Calculated properties

rhombohedral BaAl2PbO6 (#148); MACE-MPA-0+D3(BJ) (machine-learned potential); E_form -2.5 eV per atom
trigonal LaNiO6Cl (#149); hybrid DFT (HSE06) (remark: not the ground state); ρ 5.157 g/cc; mean NN distance 1.782 angstrom; lattice parameter a 4.953 angstrom; lattice parameter c 4.987 angstrom; average nearest-neighbor distance at the 6-coordinate Cl site 1.658 angstrom
MgCu2ZnO4 (Pmm2), Pmm2 order with 100% unlike pairs; DFT (r2SCAN); density of electronic states g(E) within roughly 0.4 eV on either side of the Fermi level 0.286 states/eV per atom
Mg2ZrTiIr2Zn2 (P-4m2); DFT (PBEsol); volume 16 Å³/atom
cubic InFeIr2 (#225); DFT (r2SCAN); volume 15 Å³/atom
Mg2CdPbSeTe3 (Pm); hybrid DFT (HSE06); calculated direct gap Eg,dir 2.316 eV; hole conductivity effective mass (directional harmonic mean) 0.621 mₑ
tetragonal Ni4Cu3Zn (#139), -2.4% biaxial strain parallel to (100); DFT (r2SCAN) (remark: doubtful: the average over energy may be far from the value at the Fermi level itself, and can even change the other way); density of electronic states g(E) within roughly 0.2 eV on either side of the Fermi level 1.073 states/eV per atom
hexagonal HfPtIn (#189); MACE-MPA-0 (machine-learned potential); C44 65.50 GPa; isotropic Poisson ratio (VRH) 0.341; longitudinal sound velocity vl (polycrystalline) 3.881 km/s; transverse sound velocity vt of the polycrystalline aggregate 1.905 km/s; θD from elastic constants 237.4 K
tetragonal TiCoNi (#107), at p = 7.5 GPa; DFT (PBEsol); lattice parameter a 2.925 angstrom; lattice parameter c 8.070 angstrom; ρ 7.962 g/cc; mean NN distance 2.445 angstrom; average nearest-neighbor distance at the 10-coordinate Ni site 2.520 angstrom
cubic neptunium mononitride (#225); hybrid DFT (HSE06); magnetization M 1.8 μB per atom; vs expt.: saturation moment per atom 0.7 μB (NaCl type)
orthorhombic SrAu2GeO4 (#23); hybrid DFT (HSE06); calculated energy band gap 1.1 eV
CClP (I4mm); r2SCAN+D3(BJ); E_form 0.7 eV per atom
tetragonal ZrGe5P8 (#82); PET-MAD-S 1.6 (machine-learned potential); volume 20 Å³/atom
Cs2GeCl3Br (I4mm); DFT (PBEsol) (remark: without LO-TO splitting); highest Γ-point phonon frequency 173 cm^-1
Hg2Cd3Se4Te (Imm2), +1% biaxial strain in the (100) plane; HSE12; calculated energy band gap 0.9 eV
monoclinic NbMoW5 (#8), -3% biaxial strain parallel to (001); MACE-MPA-0 (machine-learned potential); volume 16 Å³/atom